DFT results

We ran r2SCAN+rVV10//rev-vdW-DF2 on the sublimation Ho(O2CtBu)3(s) → Ho(O2CtBu)3(g) (chain structure, space group P63/m, an ordered model of a disordered crystal) (remark: the same calculation in rev-vdW-DF2 missed its lab check on differences between like compounds; the volume may be wrong, to judge by measurements) and found that its electronic sublimation energy (no vibrational corrections) is 276.5 kJ/mol and its ΔH$_{subl}$ at T = 298 K is 270.2 kJ/mol.
When the sublimation Cu3(C5BrF6N2)3(s) → Cu3(C5BrF6N2)3(g) (C5BrF6N2 has SMILES FC(F)(F)c1n[n-]c(C(F)(F)F)c1Br) (molecular crystal, space group P21/c, 8 formula units per primitive cell, an ordered model of a disordered crystal) is calculated with rev-vdW-DF2 (remark: this method missed its lab check on differences between like compounds; this functional's sublimation energies depend on the pseudopotentials), the electronic sublimation energy (no vibrational corrections) is 179.9 kJ/mol, the latent heat of sublimation at 298 K, estimated by subtracting 2RT from the static energy is 174.9 kJ/mol, the energy cost of breaking up the lattice into free molecules without geometry relaxation is 188.8 kJ/mol and the negative of the intramolecular strain energy in the crystal is -8.9 kJ/mol.
We ran r2SCAN-D4//rev-vdW-DF2 on solid Sc(C9H15O2)3 (C9H15O2 has SMILES CCCCC(C(C)=O)=C(C)[O-]) (molecular crystal, space group P-1, 2 formula units per primitive cell, hypothetical packing copied from the Co analogue) (remark: the same calculation in rev-vdW-DF2 missed its lab check on differences between like compounds) and found that its electronic sublimation energy (no vibrational corrections) is 175.3 kJ/mol, its latent heat of sublimation at 298 K, estimated by subtracting 2RT from the static energy is 170.4 kJ/mol and its D4 contribution to ΔE$_{sub}$ (static) is 113.2 kJ/mol.